Calculated properties

Calculations on Sr2Mn4Si3Ge (space group Amm2) (at 2 GPa) with BEEF-vdW yield a computed VBM–CBM gap of 0.0 eV.

Calculations on C₁₂H₁₂O₄ (space group C2/m) (pressurized to 1.5 GPa) with PET-OMat-S+D3(BJ) (machine-learned potential) (remark: without LO-TO splitting) yield an ω_max(Γ) of 3145 cm^-1.

Calculations on SnSc₂Te₄ (space group R-3m) with vdW-DF-cx yield a density of states within about 0.2 eV of the Fermi energy of 0.902 states/eV per atom and a structural energy difference relative to the I-4m2 form of 495.6 meV per atom.

Calculations on Nb₂TaVSn₄Sb₄ (space group I4mm) with PET-OMat-S (machine-learned potential) yield a shear modulus (VRH average) of 58.10 GPa, a Hill-averaged Young's modulus of 146.1 GPa, an elastic tensor component C11 of 208.7 GPa, an elastic tensor component C12 of 27.77 GPa, an elastic tensor component C13 of 55.16 GPa and an elastic tensor component C33 of 210.8 GPa.

With rMS-RPBEl, we obtain for DyPtSb (space group I-4m2) (ε_[001] = +1%, uniaxial) a density of states within about 0.4 eV of the Fermi energy of 1.346 states/eV per atom and a maximum site-projected spin moment of 4.645 μ_B.

Calculations on Zr₃Ir₂PdGaAl₂ (space group Amm2) with PET-MAD-S 1.6 (machine-learned potential) yield a K0 of 149 GPa.

With hybrid DFT (HSE06), we obtain for Ba₂SrCu₃In₉ (space group Fmm2) a density of states within about 0.4 eV of the Fermi energy of 0.360 states/eV per atom.

With DFT (r2SCAN), we obtain for Y₇LuC₃N (space group R3m) a lattice parameter a of 7.149 Å, a c of 18.05 Å, a volumetric mass density of 5.285 g/cc, a mean NN distance of 2.446 Å, a smallest first-neighbour distance of carbon of 2.417 Å and a d_max from C to its first coordination shell of 2.487 Å.